DFT (PBE) gives the (11$\bar{2}$0) surface of rhombohedral GaAlO$_{3}$ (R3c) (film thickness 9.8 Å) an electron affinity (EA) of 4.80 eV.
SevenNet-0 (machine-learned potential) predicts that trigonal Hf$_{2}$TiCN$_{2}$ (P3m1) (remark: without LO-TO splitting) has a maximum zone-center phonon frequency (no LO-TO splitting) of 574 cm-1.
LAK gives C$_{\mathrm{N}}$ in rock-salt ZrN (dopant: C, 6.25%) a D(E) averaged from about 0.4 eV below to about 0.4 eV above E$_{F}$ of 0.310 states/eV per atom.
DFT (PBEsol) gives orthorhombic TiSiO$_{4}$ (Cmmm) a lattice constant a of 6.239 Å, a b-axis length of 6.296 Å and a unit-cell parameter c of 2.783 Å.
r2SCAN+rVV10 predicts that triclinic LiAg$_{3}$Mg$_{2}$C$_{4}$O$_{12}$ (P1) (remark: doubtful: it includes the strain energy of another functional's geometry) has a formation energy of -1.65 eV/atom.
r2SCAN+rVV10 gives Ta3NbW2C6 (P-62m) a D(E) averaged from about 0.4 eV below to about 0.4 eV above E$_{F}$ of 0.594 states/eV per atom.
DFT (PBE) gives a sheet of HfZrS4 (C2/m) (2 layers) a computed lowest direct bandgap of 1.033 eV.
DFT (PBE) gives B$_{\mathrm{Ge}}$ (site 2 of 2) in triclinic Ge$_{2}$BiSb$_{3}$Te$_{8}$ (P1) (1 out of 4) a substitution energy of 1.75 eV.